First-principles data

alpha-Ta2C, -2.4% biaxial strain in the (0001) plane | r²SCAN | lowest zone-center optical phonon frequency (negative if imaginary): 126.5 cm-1 | ρab (phonon-limited, 300 K): 14.16 micro-ohm cm | phonon contribution to the c-axis resistivity at 300 K: 12.80 micro-ohm cm | electron-phonon mass enhancement parameter λ: 0.197 | average distance an electron travels between collisions at 300 K: 18.03 nm; vs experiment: unstrained Ta2C (P-3m1): resistivity = 49 μΩ cm (293 K)
beta-cristobalite SiO2 (I-42d) | non-SCC DFTB (tight binding) | total energy with respect to the rutile-type structure: -163.1 meV per atom